Simulation summary

Calculations on lithium hexafluoromolybdate(IV) in P312, No. 149 (-1.5% equibiaxial strain in (0001)) with DFT-HSE06 yield a calculated bandgap energy of 2.19 eV. Calculations on lead dioxide in I4₁/amd, No. 141 with HSEsol yield a calculated bandgap energy of 0.82 eV. As measured, PbO2 (β, P42/mnm) has an optical gap of 1.7 eV.